Calculated properties

Compound  Space group  Functional  Result
YbY2RhPd2Pb3  Amm2  r2SCAN  n(Rh 4d) per atom summed over filled states 8.4; barycentre of the filled part of the Rh 4d band referenced to the Fermi energy -2.27 eV; n(Pd 4d) per atom summed over filled states 9.3; barycentre of the filled part of the Pd 4d band referenced to the Fermi energy -3.29 eV; n(Pb 6s) per atom summed over filled states 1.4; barycentre of the filled part of the Pb 6s band referenced to the Fermi energy -9.12 eV
Sb3O7  Imma  r2SCAN  n(Sb 5s) per atom summed over filled states 0.9; barycentre of the filled part of the Sb 5s band referenced to the Fermi energy -9.01 eV; n(Sb 5p) per atom summed over filled states 1.1; barycentre of the filled part of the Sb 5p band referenced to the Fermi energy -6.21 eV; n(O 2p) per atom summed over filled states 5.0; barycentre of the filled part of the O 2p band referenced to the Fermi energy -4.15 eV